DFT results

optB88-vdW on rev-vdW-DF2 geometries predicts that an ordered monolayer of the amine C8H19N (R-NH2 → RNH2*, R = octyl) on bare RuAl(110) (3.99 molecules per nm², 1 per cell) (remark: this kind of calculation missed its lab check; r2SCAN+rVV10's magnetism here may be an artefact; such changes were mostly too negative; noisy by about 0.05 eV) has a change in work function on coating of -2.60 eV.
r2SCAN+rVV10 on rev-vdW-DF2 geometries predicts that an ordered monolayer of the sulfonic acid C8H18O3S (R-SO3H → RSO3* + H*, R = octyl, H* on a surface anion) on bare tetragonal SrTiO3(001), SrO-ended (grafting density 3.3 molecules/nm², 1 per simulation cell) (remark: this kind of calculation missed its lab check; such changes were mostly too negative) has a change in work function on coating (the step in the vacuum level, with no band bending) of 1.55 eV.
rev-vdW-DF2 gives an ordered monolayer of C6H6O (R-OH → RO* + ½ H2, R = phenyl) on unmodified rhodium (111) (grafting density 3.22 molecules/nm², 1 per simulation cell) (remark: this kind of calculation missed its lab check; such changes were mostly too negative) a change in work function on coating of -1.23 eV.
rev-vdW-DF2 gives an ordered monolayer of C6H6O (R-OH → RO* + ½ H2, R = phenyl) on unmodified iridium (111) (grafting density 5.24 molecules/nm², 2 per simulation cell) (remark: this kind of calculation missed its lab check; such changes were mostly too negative) a change in work function on coating of -1.55 eV.